DFT results

[DFT-r2SCAN] Mn impurity at the fcc Ir Σ9 (114)[1-10] symmetric tilt GB, replacing Ir, 0.8 solute atoms per nm² (remark: a lower structure may exist): minimum Mn-Ir internuclear distance = 2.69 Å, Bader charge of the Mn solute = 1.06 e, grain boundary expansion relative to the clean boundary, measured along the boundary normal = 0.00 Å, magnetic moment of the Mn impurity = 3.87 μB